First-principles data

We ran ensemble Monte Carlo (on r2SCAN's valleys corrected by HSE06) on LiSiS2 (P2/m) (remark: with couplings borrowed from higher states) and found that its fall of the electrons' velocity between the field of its maximum and twice that field is 14 %, its maximum drift velocity of electrons is 2.11 10⁷ cm/s, its field at which electrons reach 90% of their maximum velocity is 200 kV/cm, its electron mobility along the field by Monte Carlo is 220 cm²/(V s), its mean energy of electrons at 100 kV/cm is 0.059 eV and its mean velocity of electrons over their first 50 nm at 100 kV/cm is 1.313 10⁷ cm/s. We ran ensemble Monte Carlo (on r2SCAN's valleys corrected by HSE06) on MgCd2Se3 (Imm2) and found that its fall of the electrons' velocity between the field of its maximum and twice that field is 32 %, its maximum drift velocity of electrons is 1.78 10⁷ cm/s, its field at which electrons reach 90% of their maximum velocity is 32 kV/cm, its electron mobility along the field by Monte Carlo is 580 cm²/(V s), its field at the electrons' peak velocity is 41 kV/cm and its mean energy of electrons at 100 kV/cm is 1.234 eV. When Cu4TiS4 (I-42m) is calculated with ensemble Monte Carlo (on r2SCAN's valleys corrected by HSE06) (remark: with imaginary phonons left out), the fall of the electrons' velocity between the field of its maximum and twice that field is 11 %, the maximum drift velocity of electrons is 0.48 10⁷ cm/s, the field at which electrons reach 90% of their maximum velocity is 81 kV/cm, the electron mobility along the field by Monte Carlo is 110 cm²/(V s), the mean energy of electrons at 100 kV/cm is 0.078 eV and the mean velocity of electrons over their first 50 nm at 100 kV/cm is 0.457 10⁷ cm/s. We ran ensemble Monte Carlo (on r2SCAN's valleys corrected by HSE06) on Be2GeSiP4 (I-4) and found that its fall of the electrons' velocity between the field of its maximum and twice that field is 7 %, its maximum drift velocity of electrons is 1.198 10⁷ cm/s, its field at which electrons reach 90% of their maximum velocity is 28 kV/cm, its electron mobility along the field by Monte Carlo is 1100 cm²/(V s), its mean energy of electrons at 100 kV/cm is 0.287 eV and its mean velocity of electrons over their first 50 nm at 100 kV/cm is 1.47 10⁷ cm/s. When Ag2MgSiS4 (I-42m) is calculated with ensemble Monte Carlo (on r2SCAN's valleys corrected by HSE06), the fall of the electrons' velocity between the field of its maximum and twice that field is 31 %, the maximum drift velocity of electrons is 1.77 10⁷ cm/s, the field at which electrons reach 90% of their maximum velocity is 68 kV/cm, the electron mobility along the field by Monte Carlo is 390 cm²/(V s), the field at the electrons' peak velocity is 92 kV/cm and the mean energy of electrons at 100 kV/cm is 0.336 eV. When TlGaTe2 (I4/mcm) is calculated with ensemble Monte Carlo (on r2SCAN's valleys corrected by HSE06) (remark: with couplings borrowed from higher states), the fall of the electrons' velocity between the field of its maximum and twice that field is 13 %, the maximum drift velocity of electrons is 0.37 10⁷ cm/s, the field at which electrons reach 90% of their maximum velocity is 59 kV/cm, the electron mobility along the field by Monte Carlo is 67 cm²/(V s), the mean energy of electrons at 20 kV/cm is 0.044 eV and the mean velocity of electrons over their first 50 nm at 20 kV/cm is 0.13 10⁷ cm/s. We ran ensemble Monte Carlo (on r2SCAN's valleys corrected by HSE06) on AgMgInSe3 (Cm) and found that its fall of the electrons' velocity between the field of its maximum and twice that field is 27 %, its maximum drift velocity of electrons is 1.79 10⁷ cm/s, its field at which electrons reach 90% of their maximum velocity is 22 kV/cm, its electron mobility along the field by Monte Carlo is 910 cm²/(V s), its field at the electrons' peak velocity is 30 kV/cm and its mean energy of electrons at 100 kV/cm is 0.867 eV. We ran ensemble Monte Carlo (on r2SCAN's valleys corrected by HSE06) on Ag2ZnSiS4 (I-42m) and found that its fall of the electrons' velocity between the field of its maximum and twice that field is 29 %, its maximum drift velocity of electrons is 1.73 10⁷ cm/s, its field at which electrons reach 90% of their maximum velocity is 52 kV/cm, its electron mobility along the field by Monte Carlo is 420 cm²/(V s), its field at the electrons' peak velocity is 69 kV/cm and its mean energy of electrons at 100 kV/cm is 0.520 eV. We ran ensemble Monte Carlo (on r2SCAN's valleys corrected by HSE06) on ZnIn2SnP4 (I-42m) and found that its fall of the electrons' velocity between the field of its maximum and twice that field is 23 %, its maximum drift velocity of electrons is 2.07 10⁷ cm/s, its field at which electrons reach 90% of their maximum velocity is 7.5 kV/cm, its electron mobility along the field by Monte Carlo is 4300 cm²/(V s), its field at the electrons' peak velocity is 11 kV/cm and its mean energy of electrons at 100 kV/cm is 0.588 eV. When monoclinic ZnMoO4 is calculated with ensemble Monte Carlo (on r2SCAN's valleys corrected by HSE06), the fall of the electrons' velocity between the field of its maximum and twice that field is 7 %, the maximum drift velocity of electrons is 0.97 10⁷ cm/s, the field at which electrons reach 90% of their maximum velocity is 500 kV/cm, the electron mobility along the field by Monte Carlo is 55 cm²/(V s), the mean energy of electrons at 300 kV/cm is 0.077 eV and the mean velocity of electrons over their first 50 nm at 300 kV/cm is 0.74 10⁷ cm/s. When Cd2ZnTe3 (Cc) is calculated with ensemble Monte Carlo (on r2SCAN's valleys corrected by HSE06), the fall of the electrons' velocity between the field of its maximum and twice that field is 34 %, the maximum drift velocity of electrons is 1.48 10⁷ cm/s, the mean energy of electrons at 100 kV/cm is 1.196 eV, the mean velocity of electrons over their first 50 nm at 100 kV/cm is 4.19 10⁷ cm/s and the drift velocity of electrons at 100 kV/cm is 0.46 10⁷ cm/s. When Sr3GaN3 (P6_3/m) is calculated with ensemble Monte Carlo (on r2SCAN's valleys corrected by HSE06), the fall of the electrons' velocity between the field of its maximum and twice that field is 38 %, the maximum drift velocity of electrons is 2.21 10⁷ cm/s, the field at which electrons reach 90% of their maximum velocity is 110 kV/cm, the electron mobility along the field by Monte Carlo is 400 cm²/(V s), the field at the electrons' peak velocity is 150 kV/cm and the mean energy of electrons at 300 kV/cm is 0.849 eV. We ran ensemble Monte Carlo (on r2SCAN's valleys corrected by HSE06) on AgZnGaS3 (Cm) and found that its fall of the electrons' velocity between the field of its maximum and twice that field is 20 %, its maximum drift velocity of electrons is 1.87 10⁷ cm/s, its field at which electrons reach 90% of their maximum velocity is 44 kV/cm, its electron mobility along the field by Monte Carlo is 600 cm²/(V s), its field at the electrons' peak velocity is 59 kV/cm and its mean energy of electrons at 20 kV/cm is 0.052 eV. We ran ensemble Monte Carlo (on r2SCAN's valleys corrected by HSE06) on AgMg2AlTe4 (I-42m) and found that its fall of the electrons' velocity between the field of its maximum and twice that field is 25 %, its maximum drift velocity of electrons is 1.40 10⁷ cm/s, its field at which electrons reach 90% of their maximum velocity is 23 kV/cm, its electron mobility along the field by Monte Carlo is 770 cm²/(V s), its field at the electrons' peak velocity is 33 kV/cm and its mean energy of electrons at 20 kV/cm is 0.076 eV. When GaAlP2 (P-4m2) is calculated with ensemble Monte Carlo (on r2SCAN's valleys corrected by HSE06), the fall of the electrons' velocity between the field of its maximum and twice that field is 14 %, the maximum drift velocity of electrons is 1.314 10⁷ cm/s, the field at which electrons reach 90% of their maximum velocity is 78 kV/cm, the electron mobility along the field by Monte Carlo is 380 cm²/(V s), the mean energy of electrons at 100 kV/cm is 0.169 eV and the mean velocity of electrons over their first 50 nm at 100 kV/cm is 1.30 10⁷ cm/s. When Hg2ZnS3 (Cmc2_1) is calculated with ensemble Monte Carlo (on r2SCAN's valleys corrected by HSE06), the fall of the electrons' velocity between the field of its maximum and twice that field is 31 %, the maximum drift velocity of electrons is 2.03 10⁷ cm/s, the field at which electrons reach 90% of their maximum velocity is 28 kV/cm, the electron mobility along the field by Monte Carlo is 790 cm²/(V s), the field at the electrons' peak velocity is 37 kV/cm and the mean energy of electrons at 100 kV/cm is 1.201 eV. When CdAsP (I2_12_12_1) is calculated with ensemble Monte Carlo (on r2SCAN's valleys corrected by HSE06), the fall of the electrons' velocity between the field of its maximum and twice that field is 24 %, the maximum drift velocity of electrons is 0.93 10⁷ cm/s, the field at which electrons reach 90% of their maximum velocity is 17 kV/cm, the electron mobility along the field by Monte Carlo is 600 cm²/(V s), the field at the electrons' peak velocity is 23 kV/cm and the mean energy of electrons at 100 kV/cm is 0.762 eV. When MgZn2Te3 (Cc) is calculated with ensemble Monte Carlo (on r2SCAN's valleys corrected by HSE06), the fall of the electrons' velocity between the field of its maximum and twice that field is 24 %, the maximum drift velocity of electrons is 1.36 10⁷ cm/s, the field at which electrons reach 90% of their maximum velocity is 17 kV/cm, the electron mobility along the field by Monte Carlo is 860 cm²/(V s), the field at the electrons' peak velocity is 22 kV/cm and the mean energy of electrons at 100 kV/cm is 0.583 eV. We ran ensemble Monte Carlo (on r2SCAN's valleys corrected by HSE06) on ZnSiAsP (I2_12_12_1) and found that its fall of the electrons' velocity between the field of its maximum and twice that field is 9 %, its maximum drift velocity of electrons is 1.14 10⁷ cm/s, its field at which electrons reach 90% of their maximum velocity is 33 kV/cm, its electron mobility along the field by Monte Carlo is 730 cm²/(V s), its mean energy of electrons at 100 kV/cm is 0.216 eV and its mean velocity of electrons over their first 50 nm at 100 kV/cm is 1.36 10⁷ cm/s. We ran ensemble Monte Carlo (on r2SCAN's valleys corrected by HSE06) on ZnIn2Se4 (I-4) and found that its fall of the electrons' velocity between the field of its maximum and twice that field is 31 %, its maximum drift velocity of electrons is 1.57 10⁷ cm/s, its field at which electrons reach 90% of their maximum velocity is 21 kV/cm, its electron mobility along the field by Monte Carlo is 750 cm²/(V s), its field at the electrons' peak velocity is 28 kV/cm and its mean energy of electrons at 100 kV/cm is 0.810 eV. When In2Te2Se (Cc) is calculated with ensemble Monte Carlo (on r2SCAN's valleys corrected by HSE06), the fall of the electrons' velocity between the field of its maximum and twice that field is 21 %, the maximum drift velocity of electrons is 0.93 10⁷ cm/s, the field at which electrons reach 90% of their maximum velocity is 15 kV/cm, the electron mobility along the field by Monte Carlo is 610 cm²/(V s), the field at the electrons' peak velocity is 21 kV/cm and the mean energy of electrons at 100 kV/cm is 0.442 eV. We ran ensemble Monte Carlo (on r2SCAN's valleys corrected by HSE06) on Ag2MgGeS4 (I-4) and found that its fall of the electrons' velocity between the field of its maximum and twice that field is 27 %, its maximum drift velocity of electrons is 1.57 10⁷ cm/s, its field at which electrons reach 90% of their maximum velocity is 52 kV/cm, its electron mobility along the field by Monte Carlo is 390 cm²/(V s), its field at the electrons' peak velocity is 72 kV/cm and its mean energy of electrons at 100 kV/cm is 0.352 eV. We ran ensemble Monte Carlo (on r2SCAN's valleys corrected by HSE06) on Na2CuAs (Cmcm) (remark: with imaginary phonons left out) and found that its fall of the electrons' velocity between the field of its maximum and twice that field is 27 %, its maximum drift velocity of electrons is 1.15 10⁷ cm/s, its field at which electrons reach 90% of their maximum velocity is 37 kV/cm, its electron mobility along the field by Monte Carlo is 310 cm²/(V s), its field at the electrons' peak velocity is 52 kV/cm and its mean energy of electrons at 100 kV/cm is 0.656 eV. We ran ensemble Monte Carlo (on r2SCAN's valleys corrected by HSE06) on CdZn3S4 (P-43m) and found that its fall of the electrons' velocity between the field of its maximum and twice that field is 36 %, its maximum drift velocity of electrons is 1.92 10⁷ cm/s, its field at which electrons reach 90% of their maximum velocity is 53 kV/cm, its electron mobility along the field by Monte Carlo is 510 cm²/(V s), its field at the electrons' peak velocity is 68 kV/cm and its mean energy of electrons at 100 kV/cm is 0.899 eV.